tetragonal SrScPd2Al (No. 119), neutral Sr_i defect, relative to the pure elements, supercell of 25 atoms by r²SCAN => energy of formation 3.65 eV
La2Cu3Si (P63/mmc), neutral Cu vacancy, 36-atom cell, from the pure elements by HSE06 (remark: doubtful: it includes the strain energy of another functional's geometry) => energy of formation 0.76 eV
monoclinic WMo3S2Se6 (No. 6), neutral V_S defect (next to 1 Mo and 2 W), relative to the pure elements, supercell of 24 atoms by r²SCAN (remark: doubtful: it includes the strain energy of another functional's geometry) => energy of formation 3.57 eV
rhombohedral Pd2Te3 (No. 166), neutral Pd_Te defect (3-fold site), 35-atom host supercell, Pd-rich regime by PBEsol => energy of formation 0.25 eV
monoclinic Tl3In2I5 (No. 12), neutral I_i defect, relative to the pure elements, supercell of 30 atoms by PET-OMAD-S (machine-learned potential) => energy of formation -0.10 eV
rhombohedral V2ZnN (No. 166), neutral vanadium-on-zinc antisite defect, relative to the pure elements, supercell of 28 atoms by PBEsol => energy of formation 0.03 eV
monoclinic CaSc2Zn9 (No. 12), neutral Zn_Sc defect, relative to the pure elements, supercell of 36 atoms by PBEsol => energy of formation 1.07 eV
monoclinic In3Ga3PSb5 (No. 8), neutral H_i defect, relative to the pure elements, supercell of 36 atoms by LDA (remark: doubtful: it includes the strain energy of another functional's geometry) => energy of formation 0.65 eV
rhombohedral PtPdAgB (No. 160), neutral V_B defect, relative to the pure elements, supercell of 28 atoms by HSE06 (remark: doubtful: it includes the strain energy of another functional's geometry) => energy of formation 0.61 eV
BaSrCoWO6 (F-43m), neutral Ba vacancy, 40-atom cell, from the pure elements by r²SCAN (remark: not the ground state; doubtful: the reference from which the result counts may be unsound) => energy of formation 5.90 eV
Ca2Pt7ZnP3 (I-4m2), neutral P vacancy (4-fold site), 26-atom cell, from the pure elements by r²SCAN => energy of formation 3.01 eV
trigonal Sr3Ti2AlO9 (No. 164), neutral V_Ti defect, relative to the pure elements, supercell of 45 atoms by HSE06 (remark: doubtful: it includes the strain energy of another functional's geometry) => energy of formation 19.27 eV